{"formula": "PtZrGe", "sg": "Pnma", "case": "geometry optimized at the r²SCAN level, axis convention b < a < c", "xc": "HSE06 + Boltzmann transport with a constant relaxation time", "remark": "the same calculation in r2SCAN missed its lab check on Hall coefficients for a constant mean free path; its Fermi surface is small, so slight doping could change this greatly", "ordinary RH (B ∥ a, B → 0, 295 K) [×10⁻¹⁰ m³/C]": -211, "ordinary Hall effect (OHE) coefficient in a weak b-axis magnetic field at 295 K (negative for electrons) [×10⁻¹⁰ m³/C]": 59.6, "weak-field ordinary Hall constant at 295 K for a c-axis field (positive if hole-like) [×10⁻¹⁰ m³/C]": 132, "low-field ordinary Hall constant at 295 K, averaged over field directions (positive if hole-like) [×10⁻¹⁰ m³/C]": -6.49}
{"formula": "amorphous HfO₂ surface bearing 6.7 OH groups per nm²", "case": "reaction O-H* + HfCp2Me2 → O-Hf(C5H5)Me2* + CpH (HfCp2Me2 = bis(cyclopentadienyl)dimethylhafnium) at a full inhibitor layer of bis(dimethylamino)dimethylsilane (bound by SiMe2(NMe2)2 + H* → SiC4H12N* + C2H7N; 1.7 per nm²), less one molecule per cell,, 1.19 nm² surface unit cell", "xc": "ωB97M-V//r2SCAN+rVV10", "remark": "not checked against measurements; one patch of a glass that a learned potential made", "energy of the separated products relative to the separated reactants [eV]": -0.35}
{"formula": "solid NiCl₂", "sg": "R-3m", "case": "etch reaction NiCl2(s) + THF(g) → NiCl2(THF)(g)", "xc": "r2SCAN+rVV10", "energy of the overall reaction per atom removed [eV]": 1.55}
{"formula": "3-atom ruthenium nucleus on the clean AlN(10-10) surface", "case": "energetically best mounded or standing shape", "xc": "r2SCAN+rVV10", "minimum intra-cluster Ru-Ru bond length [Å]": 2.29, "shortest distance to a surface N atom [Å]": 2.11, "total Bader charge of the cluster [e]": -0.30, "net Hirshfeld spin moment of the cluster [μB]": 5.8, "E_adh (vs. isolated cluster at its as-adsorbed geometry, positive if bound) [eV]": 5.26}
{"formula": "a-Si₃N₄ slab terminated by NH₂ (4.3 nm⁻²) and NH (4.3 nm⁻²)", "case": "reaction MeSH → SMe* + H* (by S-H scission, opening one of the surface's Si-N bonds; MeSH = methanethiol), 1.16 nm² surface unit cell, gas-phase pressure of 10 Pa", "xc": "transition-state theory on r2SCAN+rVV10", "remark": "this method missed its lab check on sticking probabilities; its edge-sharing tetrahedra may be unusually reactive; one patch of a glass that a learned potential made; the slab has a lower form; with estimated vibrations", "Arrhenius Ea of the reaction from the adsorbed state at 250 °C [eV]": 0.65, "log10 of the attempt frequency for reaction from the adsorbed state in s⁻¹ at 250 °C": 13.1, "log10[k(250 °C)/s⁻¹] for the adsorbed precursor state reacting": 6.9, "log10 of the rate constant of the reverse reaction in s⁻¹ at 250 °C": 7.8, "log10 of the forward rate per site in s⁻¹ at 250 °C, ignoring the reverse reaction": 0.3}
{"formula": "amorphous SiO₂ surface bearing 4.1 OH groups per nm²", "case": "reaction [C2H3O2]* + MoF6 → F* + [C2H3O2]MoF5 at a full inhibitor layer of acetic acid (bound by AcOH + OH* → C2H3O2* + H2O; 3.4 per nm²), 1.45 nm² surface unit cell, gas-phase pressure of 10 Pa", "xc": "transition-state theory on HSE06-D3(BJ)//r2SCAN+rVV10", "remark": "not checked against measurements; an unconfirmed saddle; one patch of a glass that a learned potential made; the slab has a lower form; with estimated vibrations", "Arrhenius Ea of the reaction from the adsorbed state at 400 °C [eV]": 1.56, "log10[k(400 °C)/s⁻¹] for the adsorbed precursor state reacting": 1.5, "log10 of the rate constant of the reverse reaction in s⁻¹ at 400 °C": -1.1, "log10 of the reaction probability per surface collision at 400 °C": -14.8}
{"formula": "Si–Si bond oxidation in Si(OH)F₂-SiH₃ (Si cluster model) by aqueous HO₂⁻", "case": "reactants plus 3 explicit H2O, etchant conc. 1 M, multistep oxidative route", "xc": "LC-ωPBE-D3(BJ)/SMD//B3LYP-D4", "remark": "this method missed its lab check; the change with temperature is unreliable", "base-10 logarithm of the per-bond Eyring rate in s⁻¹ at 80 °C and an etchant concentration of 1 mol L⁻¹": 6.2}
{"formula": "zinc-blende silicon carbide", "case": "defect pair of a silicon vacancy defect and germanium replacing silicon, at the energy minimum of the migration path", "xc": "r²SCAN", "remark": "not checked against measurements", "lowest principal elastic dipole moment at charge 0 (positive sign: defect expands the lattice) [eV]": -22.9, "second-largest principal component of the elastic dipole tensor for charge state 0 (positive if the defect expands the lattice) [eV]": -11.4, "largest eigenvalue of the defect force-dipole tensor at charge 0 (positive when the defect expands the lattice) [eV]": 8.3}
{"formula": "RhCl(CO)₂* → RhCl(CO)* + CO* on Rh(111) with 7.9 CO/nm² preadsorbed", "case": "1.01 nm² surface supercell", "xc": "r2SCAN+rVV10//rev-vdW-DF2", "remark": "the same calculation in rev-vdW-DF2 missed its lab check on clean surfaces' barriers; any barrier to entering the layer is left out; the slab's lower magnetic state isn't used", "energy of the activated complex relative to the reactant in the gas phase [eV]": -2.54}
{"formula": "vacancy-compensated Al-doped HfO₂ (monoclinic, P21/c) with 12.5% Al on cation sites and 3.12% vacancies on O sites", "case": "epitaxially strained to the (001) plane of the polar phase at +2% biaxial strain, in its own lowest-energy orientation, single Hf₂₈Al₄O₆₂ SQS", "xc": "r2SCAN+rVV10", "remark": "not checked against measurements", "εr^S (static, mean)": 17.7, "static out-of-plane κ at fixed strain, long and twofold axes in the film plane": 20.2, "average high-frequency dielectric constant ε∞": 4.38, "smallest eigenvalue of the static εr tensor at zero strain change": 14.5, "second-largest principal static permittivity at constant strain": 17.8, "highest principal static relative permittivity at constant strain": 20.8}
{"formula": "coherent Nb/TiC(100) film-substrate system, with Nb strained to the bare substrate", "xc": "PBEsol", "remark": "the same calculation in r2SCAN+rVV10 missed its lab check on wetting; the program warned about an electronic state", "binding energy per atom of the first monolayer relative to free atoms (positive = bound) [eV]": 7.15}
{"formula": "gaseous PO(OH)⁻", "case": "doublet, anion of: hydroxooxophosphorus", "xc": "ωB97X-D3(BJ)", "zero-point energy [eV]": 0.445}
{"formula": "O vacancy holding one H in amorphous Ga-Zn oxide (Ga:Zn = 1:5)", "case": "Fermi level at the CB minimum, reservoirs ½O₂ and ½H₂", "xc": "DD-PBE0", "remark": "a learned potential made the glass; not checked against measurements; some of its traps are shallow in r2SCAN, and may ionise in a larger cell", "std. dev. of formation energy over sites, q = -1 [eV]": 0.30}
{"formula": "gas-phase reaction Al(CH3CH(CH3)O)I2 → AlHI2 + CH3C(CH3)O", "xc": "transition-state theory on CCSD(T)//PBE0-D3(BJ) with Lindemann falloff", "remark": "the same calculation in ωB97M-V missed its lab check on main-group rates; the saddle lies below the separated products", "log10 of the rate constant in s⁻¹ at 300 °C in 100 Pa of N₂": 0.9}
{"formula": "the reaction RhH(PF3)3* → Rh(PF3)3* + H* on Si-terminated MnP-type RhSi(011) (axes b < a < c)", "xc": "harmonic transition-state theory on rev-vdW-DF2", "remark": "this method missed its lab check on barriers", "log10 kf(200 °C) in s⁻¹": 13.0, "log10 kf(300 °C) in s⁻¹": 13.0, "log10 kf(400 °C) in s⁻¹": 13.1, "lg(k_rev/s⁻¹) at 300 °C, site-normalised, unit coverages": 10.6}
{"formula": "a-InGaZnO (In:Ga:Zn = 5:1:6)", "case": "O atom (bonded to 1 In, 1 Ga and 2 Zn; 2.74 Å from the defect) at an O vacancy (charge 0; the missing O was bonded to 2 In and 2 Zn; nearest metals Zn at 1.7 Å, In at 1.8 Å, In at 2.0 Å, Zn at 2.4 Å and Zn at 3.1 Å)", "xc": "r²SCAN", "remark": "not checked against measurements; a learned potential made the glass; with the core hole its sign may differ", "initial-state O 1s core-level binding energy shift relative to the O average in the defect-free film [eV]": 0.39, "initial-state oxygen 1s core-electron binding energy minus that of the same atom without the defect [eV]": 0.00}
{"formula": "Sb–I pair (neutral atoms, isolated)", "case": "lowest electronic state found, relative to the separated-atom limit", "xc": "scalar-relativistic PBE0", "remark": "not checked against measurements", "V(r = 0.8 Å) [eV]": 777.2, "V(r = 0.9 Å) [eV]": 495.4, "V(r = 1 Å) [eV]": 316.5, "V(r = 1.1 Å) [eV]": 205.8, "V(r = 1.2 Å) [eV]": 136.9, "V(r = 1.3 Å) [eV]": 92.84}
{"formula": "bare m-ZrO₂(-111) surface", "case": "surface O atom (bonded to 2 Zr, and to Si of the adsorbate; 0.1 Å above the adsorbate-free surface's top heavy atom) beside reacted Si2H6 (split into SiH3 (on O) and SiH3 (on Zr)), adsorbed at a surface density of 0.75 × 10¹⁴ per cm²", "xc": "r2SCAN ΔSCF on r2SCAN+rVV10 geometries", "remark": "its lab check passed, but had no case like this; other products may be lower", "O 1s BE (vs. E_vac of the adsorbate-free surface, one-point calibration to experiment) [eV]": 536.00, "O 1s binding energy shift relative to the substrate peak [eV]": 0.85, "initial-state O 1s chemical shift referenced to the substrate signal [eV]": 0.08, "core-hole screening contribution to the O 1s BE shift relative to the substrate signal [eV]": 0.77}
{"formula": "free-standing (001) slab of polar orthorhombic (Pca21) HfO₂ with 6 cation layers", "case": "1 Ti_Hf per 1×2 surface cell (52 Å²) in cation layer 1 from the P− surface, 2 × (OH⁻ on P+, H⁺ on P−) adsorbed per cell, polar axis ∥ [001]", "xc": "PBEsol on r2SCAN+rVV10 geometries", "remark": "not checked against measurements", "dopant solution energy (rutile TiO₂ consumed, monoclinic HfO₂ formed) [eV per Ti]": -0.401}
{"formula": "a-InGaZnO (In:Ga:Zn = 2:1:1)", "case": "In atom (bonded to 5 O; 3.96 Å from the defect) at an O vacancy holding one H (charge +1; as H on metal; the missing O was bonded to 3 In and 1 Zn; nearest metals In at 1.9 Å, In at 2.5 Å, Zn at 2.6 Å, In at 2.7 Å and In at 3.3 Å)", "xc": "r²SCAN", "remark": "such values missed their lab check, which had only other elements; a learned potential made the glass; includes a lasting rearrangement of the glass", "¹¹⁵In quadrupolar coupling constant C_Q [MHz]": -176, "ηQ": 0.68}
{"formula": "the gas-phase dissociation Fe(OH)(Me-amd)⁻ (rearranged) → Fe(OH)⁻ + Me-amd", "case": "Me-amd: N,N'-dimethylacetamidinato", "xc": "ωB97M-V//ωB97X-D3(BJ)", "remark": "not checked against measurements", "E_diss at 0 K [eV]": 3.11}
{"formula": "ferroelectric orthorhombic (Pca2_1) Hf₀.₂₅Zr₀.₇₅O₂ with 1.56% uncompensated oxygen vacancies (per O site)", "case": "all stresses relaxed to zero, one SQS model Zr₂₄Hf₈O₆₃, homogeneous (not domain-wall) switching with polar and spacer layers swapped", "xc": "LDA", "remark": "the same calculation in r2SCAN+rVV10 missed its lab check; real films switch at far lower fields", "forward intrinsic coercive field (maximum-slope estimate from the switching path) [MV/cm]": 12.8, "Ec,int from the path's maximum slope, backward direction [MV/cm]": 11.1}
{"formula": "a-InGaZnO (In:Ga:Zn = 1:1:4)", "case": "Zn atom (bonded to 4 O at 1.98 to 2.00 Å), pristine, quenched model 1", "xc": "r²SCAN", "remark": "such values missed their lab check; a learned potential made the glass; the sign means little, as η is near 1", "⁶⁷Zn quadrupolar coupling constant C_Q [MHz]": 14.7, "ηQ": 0.98}
{"formula": "Cl atom loss from gas-phase MoH₂Cl₃⁻ to give MoH₂Cl₂⁻", "xc": "ωB97M-V//ωB97X-D3(BJ)", "remark": "not checked against measurements", "E_diss at 0 K [eV]": 3.45}